Simulation summary

- FeGe₂Ni [Pmc2₁]: rSCAN mean density of states in a window of roughly ±0.2 eV centred on E_F 0.543 states/eV per atom, spin polarization near E_F -48.53 %, largest local spin magnetic moment μ_spin 1.971 μ_B